{"formula": "Sc₂VAlO₆ (scandium vanadium aluminum oxide)", "sg": "R3", "case": "Zn_{Al} center, substituted fraction x = 1/4", "xc": "PBEsol", "energy of substitution [eV]": 3.2}
{"formula": "ZnCuY₂As₂O₂", "sg": "P4̄m2", "case": "Al_{Zn} center, substituted fraction x = 1/4", "xc": "vdW-DF2", "remark": "doubtful: it includes the strain energy of another functional's geometry", "energy of substitution [eV]": -0.9}
{"formula": "Ti₃Hf₃C₂N₄", "sg": "P3m1", "case": "Nb_{Hf} center (site 2 of 3), substituted fraction x = 1/12", "xc": "HSE06", "energy of substitution [eV]": 1.1}
{"formula": "1T-PdSe₂", "case": "Pt_{Pd} center, substituted fraction x = 1/9", "xc": "PET-OMat-S (machine-learned potential)", "remark": "doubtful: it includes the strain energy of another functional's geometry", "energy of substitution [eV]": -0.3}
{"formula": "V₃Ga₂N (vanadium gallium nitride)", "sg": "P4₁32", "case": "F_{N} center, substituted fraction x = 1/4", "xc": "mBEEF", "remark": "doubtful: it includes the strain energy of another functional's geometry", "energy of substitution [eV]": 1.1}
{"formula": "HgCdSSe", "sg": "Cm", "case": "As_{S} center (site 1 of 4), substituted fraction x = 1/8", "xc": "vdW-DF-cx", "remark": "doubtful: it includes the strain energy of another functional's geometry", "energy of substitution [eV]": 1.9}
{"formula": "α-AlTi₃C₂", "case": "P_{C} center, substituted fraction x = 1/16", "xc": "HSE06", "energy of substitution [eV]": 1.3}
{"formula": "Mg5Ni", "sg": "P-62m", "case": "Ca substituting for Mg (next to 10 Mg and 2 Ni), 1 in 30", "xc": "r2SCAN+rVV10", "energy of substitution [eV]": 0.6}
{"formula": "HfZr₃MoC₅ (hafnium zirconium molybdenum carbide)", "sg": "R3m", "case": "B_{C} center (site 3 of 5), substituted fraction x = 1/15", "xc": "HSE06", "energy of substitution [eV]": 1.3}
{"formula": "YBaP₂O₈", "sg": "P3̄m1", "case": "S_{P} center, substituted fraction x = 1/6", "xc": "r2SCAN", "energy of substitution [eV]": 1.1}
{"formula": "C-type Sc₂O₃", "case": "Sr_{Sc} center (site 1 of 2), substituted fraction x = 1/16", "xc": "r2SCAN-L", "remark": "doubtful: it includes the strain energy of another functional's geometry", "energy of substitution [eV]": 5.0}
{"formula": "hexagonal InN", "case": "P_{In} center, substituted fraction x = 1/24", "xc": "HSE06", "remark": "doubtful: it includes the strain energy of another functional's geometry", "energy of substitution [eV]": 0.2}
{"formula": "Ta₃Si₅C₈", "sg": "Pm", "case": "B_{Si} center (site 3 of 5), substituted fraction x = 1/10", "xc": "r2SCAN", "energy of substitution [eV]": 1.3}
{"formula": "intermetallic AuAg₃", "sg": "I4/mmm", "case": "Hg_{Au} center, substituted fraction x = 1/8", "xc": "PBEsol", "remark": "doubtful", "energy of substitution [eV]": 0.0}
{"formula": "Pt5NiAs", "sg": "Pmmm", "case": "Sn substituting for As, 1 in 4", "xc": "PBEsol", "energy of substitution [eV]": 0.0}
{"formula": "intermetallic Hf₂MnIr", "sg": "P4/mmm", "case": "Ni_{Ir} center, substituted fraction x = 1/8", "xc": "r2SCAN+rVV10", "energy of substitution [eV]": 1.3}